CaSb4 (P2_1/c)
functional: r2SCAN
remark: doubtful
hole mass (harmonic mean over directions): 0.491 m_e

AuSbO2 (C2/m)
functional: r2SCAN
hole mass (harmonic mean over directions): 1.700 m_e

Cu3TaS3Te (R3m), -2% uniaxial strain along [1-100]
functional: PBEsol
hole mass (harmonic mean over directions): 0.564 m_e
energy relative to the unstrained cell: 1.716 meV/atom
uniaxial stress, positive in tension: -1.221 GPa

ZnSe (P63mc)
functional: r2SCAN
hole mass (harmonic mean over directions): 0.302 m_e
observed: ZnSe (zincblende, F-43m): hole mass 0.6 m_e (300 K)